Calculated properties

At the Slack's formula on rev-vdW-DF2's elastic constants level, orthorhombic silicon disulfide shows a κL (Slack, 300 K) of 0.3 W/(m K).